{"formula": "Na4TeO5", "sg": "P-1, #2", "xc": "r²SCAN", "ΔEf [eV per atom]": -1.70}
{"formula": "Mg6FeO8", "sg": "Fm-3m", "xc": "r2SCAN+U", "ΔEf [eV per atom]": -2.71}
{"formula": "Nb3Be2B4", "sg": "C2/m, #12", "xc": "r²SCAN", "ΔEf [eV per atom]": -0.76}
{"formula": "MnTi4S8", "sg": "P-3m1, #164", "xc": "r2SCAN+rVV10", "ΔEf [eV per atom]": -1.46}
{"formula": "BiInO4", "sg": "P2/c, #13", "xc": "r²SCAN", "ΔEf [eV per atom]": -1.30}
{"formula": "Pb6GeO8", "sg": "F-43m", "xc": "r2SCAN+rVV10", "ΔEf [eV per atom]": -1.39}
{"formula": "PdGeTe", "sg": "Pca21, #29", "xc": "r²SCAN", "ΔEf [eV per atom]": -0.31}
{"formula": "ZrSnSe3", "sg": "Pnma", "xc": "HSE06+D3", "ΔEf [eV per atom]": -1.12}
{"formula": "Ca4Sb2Te", "sg": "I-42d", "xc": "r²SCAN", "ΔEf [eV per atom]": -1.44}
{"formula": "ErCo2Si2", "sg": "I4/mmm", "xc": "r²SCAN", "ΔEf [eV per atom]": -0.78}
{"formula": "GdNi2Sn", "sg": "P63/mmc, #194", "xc": "r²SCAN", "ΔEf [eV per atom]": -0.47}
{"formula": "CuGeSiP3", "sg": "Cm", "xc": "r2SCAN+rVV10", "ΔEf [eV per atom]": -0.20}